Within HSE06 on r2SCAN geometries, SnO<sub>2</sub> (P42/mnm) heavily doped with Nb to 1.1×10²¹ cm⁻³ (4.17% substitution of Sn) (periodic charge-neutral doping, pristine r2SCAN lattice constants, SOC not included) (remark: not checked against measurements) is found to have a computed Nb d in-gap level position (majority spin, mean) relative to the valence band maximum of 2.94 eV, a computed E<sub>min</sub>(Nb d, majority spin, gap) − E<sub>VBM</sub> of 2.93 eV, a computed maximum energy of the majority-spin Nb d-derived gap states above the VBM of 2.94 eV, an occupancy of the majority-spin Nb d-like gap state of 100 % and a fraction on Nb of the majority-spin Nb d level in the gap of 76 %.